According to r2SCAN+U, orthorhombic CaVO3 has a theoretical density of 4.28 g/cc and a decomposition energy (negative if stable) of -2 meV per atom. As measured, CaVO3 (Pnma) has a density of 4.291 g/cm³ (perovskite type, X-ray cell volume).